First-principles data

[DFT (r2SCAN)] Li2CaSe2 in P-3m1: hole effective mass (harmonic mean over directions) = 0.545 mₑ
[WC] HfPbO3 in P2_1/m, no. 11 (remark: doubtful: it includes the strain energy of another functional's geometry): formation energy = -2.60 eV/atom
[rVV10] LaHI2 in R3m, no. 160: formation energy = -1.59 eV/atom
[DFT (PBEsol)] CdPd in Pnma, no. 62 (remark: without LO-TO splitting): maximum zone-center phonon frequency (no LO-TO splitting) = 190 cm^-1
[r2SCAN0] Mn2ZrO6 in P-31m, no. 162, under 5 GPa (remark: not the ground state): magnetization M = 0.67 μ_B/atom
[r2SCAN+rVV10+SOC] InSb3Se3Te3 in Pm, no. 6: calculated direct band gap = 0.630 eV
[hybrid DFT (HSE06)] CsNaGe2F6 in Pm: calculated direct band gap = 5.162 eV
[hybrid DFT (HSE06)] ZnRh2Nb in P4/mmm, no. 123, using the MoRh2Zn cell parameters: calculated energy band gap = 0.00 eV
[DFT (PBEsol)] Ta2BaO6 in P-31m, no. 162: n∞ (orientational average) = 2.012, Δn (ne − no) = -0.275
[PET-OMAD-S (machine-learned potential)] Ag4CaSb2 in R-3m, no. 166: formation energy = -0.29 eV/atom
[DFT (r2SCAN)] PdNiBa2O6 in P-3m1, no. 164: formation energy = -1.80 eV/atom
[r2SCAN+SOC] Cu2BeMgF8 in P-1, no. 2: largest atomic spin magnetic moment = 0.794 μB, maximum on-site orbital magnetic moment (absolute value) = 0.051 μB